DFT results

| Compound | Symmetry | Method | Calculated band gap [eV] |
|---|---|---|---|
| CuHf$_{4}$N$_{3}$ (copper hafnium nitride) | R$\bar{3}$m | HSE06 | 0.00 |